## parallel bilayer of GaSe-type AlS on GaS sliding from AbbA BccB to AbbA CaaC stacking, stacking sequence read from the bottom up, capital letters denote anions, lattice-matched by strain
LDA results
remark: not checked against measurements; the LDA lacks long-range dispersion
interlayer binding energy (in AbbA CaaC stacking): 8.25 meV/Å²